DFT results

Within r²SCAN, Rb₂BaBiH (P4/mmm) is found to have a formation energy per atom of -0.61 eV per atom. Within r2SCAN+rVV10, TcRhSb₂ (Pmn2₁) is found to have a formation energy per atom of -0.27 eV per atom.